Q: What does DFT-PBE give for tetragonal CuNpPO in #129?
A: The E_form is -1.53 eV atom⁻¹.

Task: estimate the PBEsol+DMFT at 600 K result for SrLaNiO4 in I4mm.
Answer: magnetic-ion contribution to the states at the poorer edge of the DMFT gap (0 if there is no gap or a wide band sets it) 0.0 %